DFT results

Q: What does DD-PBE0 on HSE06 geometries give for a Pt-on-Zr substitution (Pt_Zr) in baddeleyite (zirconium(IV) oxide) (charge +1, spin 1/2, about C1 symmetry, nucleus: O with 1 Pt at 2.00 Å and 3 Zr at 2.18 to 2.34 Å, 3.93 Å from the atom with the most spin)?
A: The isotropic part of the ¹⁷O hyperfine tensor is 1.32 MHz, the ¹⁷O dipolar hyperfine coupling T (A∥ = a_iso + 2T) is -5.33 MHz, the ¹⁷O C_Q is -6.09 MHz and the net spin within the atom's Voronoi cell is 0.020 electrons.

Task: estimate the PBEsol on HSE06 geometries result for a Sc-on-Hf substitution paired with a H interstitial (Sc_Hf–H_i) in monoclinic hafnium(IV) oxide (charge -1, spin 1/2, about C1 symmetry, nucleus: O with 4 Hf at 2.11 to 2.28 Å, 2.19 Å from the atom with the most spin) (remark: this charge is never the stable one).
Answer: isotropic part of the ¹⁷O hyperfine tensor -4.46 MHz, ¹⁷O dipolar hyperfine coupling T (A∥ = a_iso + 2T) -6.71 MHz, ¹⁷O C_Q -0.44 MHz and net spin within the atom's Voronoi cell 0.071 electrons

Task: estimate the DD-PBE0 on HSE06 geometries result for a C-on-O substitution paired with a S-on-O substitution (C_O–S_O) in alpha-quartz silicon(IV) oxide in P3221, No. 154 (charge +1, spin 1/2, about C1 symmetry, nucleus: O with 2 Si at 1.58 to 1.63 Å, 3.98 Å from the atom with the most spin).
Answer: isotropic part of the ¹⁷O hyperfine tensor -4.95 MHz, ¹⁷O dipolar hyperfine coupling T (A∥ = a_iso + 2T) -1.91 MHz, ¹⁷O C_Q -5.49 MHz and net spin within the atom's Voronoi cell 0.010 electrons

Task: estimate the DD-PBE0 on HSE06 geometries result for a Fe-on-Ga substitution paired with a Li-on-Ga substitution (Fe_Ga–Li_Ga) in monoclinic gallium sesquioxide (charge +1, spin 3, on the Ga site with 4 O at a mean 1.84 Å and the Ga site with 6 O at a mean 2.00 Å, about C1 symmetry, nucleus: O with 3 Ga at 1.85 to 2.01 Å, 5.79 Å from the atom with the most spin).
Answer: isotropic part of the ¹⁷O hyperfine tensor -6.59 MHz, ¹⁷O dipolar hyperfine coupling T (A∥ = a_iso + 2T) -4.35 MHz, ¹⁷O C_Q 3.05 MHz and net spin within the atom's Voronoi cell 0.147 electrons

Q: What does DD-PBE0 on HSE06 geometries give for a Hf-on-Al substitution paired with an O monovacancy (Hf_Al–V_O) in corundum (aluminum(III) oxide) (charge 0, spin 1/2, about C1 symmetry, nucleus: O with 4 Al at 1.85 to 2.02 Å, 3.27 Å from the atom with the most spin)?
A: The isotropic part of the ¹⁷O hyperfine tensor is -29.9 MHz, the ¹⁷O dipolar hyperfine coupling T (A∥ = a_iso + 2T) is -4.96 MHz, the ¹⁷O C_Q is 2.30 MHz and the net spin within the atom's Voronoi cell is 0.043 electrons.

Task: estimate the r²SCAN on HSE06 geometries result for a La-on-Hf substitution paired with a La-on-Zr substitution (La_Hf–La_Zr) in ordered Hf0.5Zr0.5O2 in Pc, No. 7 (polar orthorhombic phase, Hf and Zr in alternate (001) planes, charge -1, spin 1/2, about C1 symmetry, nucleus: O with 1 Hf at 1.99 Å, 1 Zr at 2.15 Å, 1 O at 2.26 Å and 1 La at 2.57 Å, 2.26 Å from the atom with the most spin) (remark: this charge is never the stable one; the defect's images may have set the spin's place; in a test radical the isotropic part was over 25% off the all-electron value).
Answer: isotropic part of the ¹⁷O hyperfine tensor -63.7 MHz and ¹⁷O dipolar hyperfine coupling T (A∥ = a_iso + 2T) -62.8 MHz

Q: What does r²SCAN on HSE06 geometries give for a F-on-O substitution paired with a Zn-on-Sn substitution (F_O–Zn_Sn) in rutile tin(IV) oxide in P42/mnm, No. 136 (charge 0, spin 1/2, about Cs symmetry, nucleus: O with 2 Sn at 2.14 to 2.16 Å and 1 Zn at 2.30 Å, with the most spin) (remark: in a test radical the isotropic part was over 25% off the all-electron value)?
A: The isotropic part of the ¹⁷O hyperfine tensor is -95.5 MHz and the ¹⁷O dipolar hyperfine coupling T (A∥ = a_iso + 2T) is -118 MHz.

Task: estimate the PBEsol on HSE06 geometries result for Os on Ti's site in tetragonal SrTiO3 in I4/mcm (charge +3, spin 1/2, about C1 symmetry, nucleus: O with 1 Os at 1.82 Å, 1 Ti at 2.21 Å and 2 Sr at 2.75 to 2.80 Å, 1.82 Å from the atom with the most spin) (remark: some of the distortion may be the host's own).
Answer: isotropic part of the ¹⁷O hyperfine tensor 0.72 MHz, ¹⁷O dipolar hyperfine coupling T (A∥ = a_iso + 2T) -1.42 MHz, ¹⁷O C_Q -1.12 MHz and net spin within the atom's Voronoi cell -0.014 electrons

Q: What does HSE06 hybrid DFT give for a Ge-on-Y substitution paired with a N-on-O substitution (Ge_Y–N_O) in cubic yttrium sesquioxide in Ia-3, No. 206 (charge -1, spin 1/2, on the Y site with 6 O at a mean 2.28 Å, about C1 symmetry, nucleus: O with 3 Y at 2.13 to 2.22 Å, 2.98 Å from the atom with the most spin) (remark: this charge is never the stable one)?
A: The isotropic part of the ¹⁷O hyperfine tensor is -34.2 MHz, the ¹⁷O dipolar hyperfine coupling T (A∥ = a_iso + 2T) is -7.47 MHz, the ¹⁷O C_Q is -1.46 MHz, the quadrupolar asymmetry parameter η_Q is 0.79, the net spin within the atom's Voronoi cell is 0.062 electrons and the s-projected spin magnetization within the atom's PAW sphere is 0.004 electrons.

Task: estimate the HSE06 hybrid DFT result for an Y-on-Zr substitution paired with an Y-on-Zr substitution (Y_Zr–Y_Zr) in zircon (ZrSiO4) (charge -1, spin 1/2, about Cs symmetry, nucleus: O with 1 Si at 1.60 Å and 2 Zr at 2.15 to 2.30 Å, 2.65 Å from the atom with the most spin, mean of 2 alike).
Answer: isotropic part of the ¹⁷O hyperfine tensor -2.79 MHz, ¹⁷O dipolar hyperfine coupling T (A∥ = a_iso + 2T) -8.69 MHz, net spin within the atom's Voronoi cell 0.047 electrons, s-projected spin magnetization within the atom's PAW sphere 0.001 electrons and net p-electron spin within the atom's projector augmented-wave sphere 0.043 electrons

Task: estimate the r²SCAN on HSE06 geometries result for a Ti-on-Mg substitution paired with a Mg monovacancy (Ti_Mg–V_Mg) in magnesium monoxide (MgO) (charge +1, spin 1/2, about Cs symmetry, nucleus: O with 5 Mg at 2.01 to 2.05 Å, 3.05 Å from the atom with the most spin) (remark: HSE06, which gave the structure, may spread the hole too far; in a test radical the isotropic part was over 25% off the all-electron value).
Answer: isotropic part of the ¹⁷O hyperfine tensor -6.81 MHz and ¹⁷O dipolar hyperfine coupling T (A∥ = a_iso + 2T) -10.1 MHz

Task: estimate the r²SCAN on HSE06 geometries result for a N-on-O substitution paired with a N-on-O substitution (N_O–N_O) in bixbyite diindium trioxide (charge +2, spin 1, about C2 symmetry, nucleus: O with 4 In at 2.13 to 2.25 Å, 3.5 Å from the atom with the most spin, mean of 2 alike) (remark: in a test radical the isotropic part was over 25% off the all-electron value).
Answer: isotropic part of the ¹⁷O hyperfine tensor -2.87 MHz and ¹⁷O dipolar hyperfine coupling T (A∥ = a_iso + 2T) -1.08 MHz

Task: estimate the HSE06 hybrid DFT result for a Hf-on-Ge substitution paired with a Si-on-Ge substitution (Hf_Ge–Si_Ge) in hexagonal germanium(IV) oxide (charge +1, spin 1/2, about C1 symmetry, nucleus: O with 1 Ge at 1.74 Å and 1 Hf at 1.91 Å, 3.1 Å from the atom with the most spin) (remark: HSE06, which gave the structure, may spread the hole too far).
Answer: isotropic part of the ¹⁷O hyperfine tensor -5.49 MHz, ¹⁷O dipolar hyperfine coupling T (A∥ = a_iso + 2T) -8.65 MHz, ¹⁷O C_Q -4.47 MHz, quadrupolar asymmetry parameter η_Q 0.51, net spin within the atom's Voronoi cell 0.052 electrons and s-projected spin magnetization within the atom's PAW sphere 0.001 electrons